Computed values

r2SCAN run on Sc3ReAu2 (P-3m1) finished: volume = 18.4 Å³ per atom
r2SCAN run on LaLuSc2O6 (Pmc21) finished: volume = 12.6 Å³ per atom
r²SCAN+U run on KBaCrF6 (F-43m) finished: volume = 14.9 Å³ per atom
HSEsol run on NaTlSe2 (I-42d) finished: volume = 31.0 Å³ per atom
r²SCAN+U run on Na2MoF6 (P-31m) finished: volume = 13.4 Å³ per atom
r²SCAN+U run on Mg2VF6 (P42/mnm) finished: volume = 11.4 Å³ per atom
PBE run on Ba2CoN2 (I4/mmm) finished: volume = 21.5 Å³ per atom
r2SCAN run on ZrNiAl-type LaPdSn finished: volume = 24.0 Å³ per atom